At the transition-state theory on r2SCAN+rVV10 level, methoxytrimethylsilane adsorbed on SiOCH, modeled as methylated amorphous SiO2 with 2.8 Si-CH3 and 1.4 OH per nm² (1.45 nm² periodic slab model) (remark: not checked against measurements; one patch of a glass that a learned potential made; the slab may have a lower form) shows a Arrhenius activation energy of molecular desorption (250 °C) of 0.78 eV, a log10 of the prefactor of molecular desorption in s⁻¹ (250 °C) of 18.2, a log10 of the rate constant of molecular desorption in s⁻¹ (150 °C) of 8.9, a log10 of the rate constant of molecular desorption in s⁻¹ (250 °C) of 10.7, a log10 of the rate constant of molecular desorption in s⁻¹ (350 °C) of 11.9 and a log10 of the rate constant of molecular desorption in s⁻¹ (450 °C) of 12.7.